The 119Sn Mössbauer spectrum of Sn4(PO4)3 [No. 161] was studied in DFT-r2SCAN, where its mean isomer shift δ with respect to CaSnO3 or SnO2 equals 2.56 mm/s. Within DFT-r2SCAN, the 119Sn Mössbauer spectrum of Sn [I4/m] is found to have a mean isomer shift δ with respect to CaSnO3 or SnO2 of 2.64 mm/s. Within DFT-r2SCAN, the 119Sn Mössbauer spectrum of Pd3Sn2Ge [No. 11] is found to have a mean isomer shift δ with respect to CaSnO3 or SnO2 of 2.03 mm/s. The 119Sn Mössbauer spectrum of CoSn3 [No. 11] was studied in DFT-r2SCAN, where its mean isomer shift δ with respect to CaSnO3 or SnO2 equals 2.14 mm/s. Within DFT-r2SCAN, the 119Sn Mössbauer spectrum of FeSn (iron monostannide) [No. 12] is found to have a mean isomer shift δ with respect to CaSnO3 or SnO2 of 1.86 mm/s. Within DFT-r2SCAN, the 119Sn Mössbauer spectrum of Ca2Pd3CuSn4 [P-4m2] is found to have a mean isomer shift δ with respect to CaSnO3 or SnO2 of 1.80 mm/s. Within DFT-r2SCAN, the 119Sn Mössbauer spectrum of ordered Na0.5Li2.5Sn2 [No. 160] is found to have a mean isomer shift δ with respect to CaSnO3 or SnO2 of 2.16 mm/s. Within DFT-r2SCAN, the 119Sn Mössbauer spectrum of La10Sn4O3 [No. 139] is found to have a mean isomer shift δ with respect to CaSnO3 or SnO2 of 1.79 mm/s. Within DFT-r2SCAN, the 119Sn Mössbauer spectrum of AgSn5 [No. 65] is found to have a mean isomer shift δ with respect to CaSnO3 or SnO2 of 2.83 mm/s. Within r2SCAN+rVV10, the 119Sn Mössbauer spectrum of Li2PaSn3Se6 [No. 12] is found to have a mean isomer shift δ with respect to CaSnO3 or SnO2 of 3.93 mm/s. The 119Sn Mössbauer spectrum of Y3Ir2Sn3 [No. 63] was studied in DFT-r2SCAN, where its mean isomer shift δ with respect to CaSnO3 or SnO2 equals 1.66 mm/s. The 119Sn Mössbauer spectrum of Sr2CuAu4Sn3 [P-4m2] was studied in DFT-r2SCAN, where its mean isomer shift δ with respect to CaSnO3 or SnO2 equals 1.85 mm/s. Within r2SCAN+rVV10, the 119Sn Mössbauer spectrum of BiSn5Se7 [No. 63] is found to have a mean isomer shift δ with respect to CaSnO3 or SnO2 of 3.42 mm/s. Within DFT-r2SCAN, the 119Sn Mössbauer spectrum of La2YRhPd2Sn3 [No. 38] is found to have a mean isomer shift δ with respect to CaSnO3 or SnO2 of 1.75 mm/s. The 119Sn Mössbauer spectrum of NiRhSn2 [Pmc21] was studied in DFT-r2SCAN, where its mean isomer shift δ with respect to CaSnO3 or SnO2 equals 1.79 mm/s. Within DFT-r2SCAN, the 119Sn Mössbauer spectrum of BaNdSn2S6 [No. 26] is found to have a mean isomer shift δ with respect to CaSnO3 or SnO2 of 1.90 mm/s.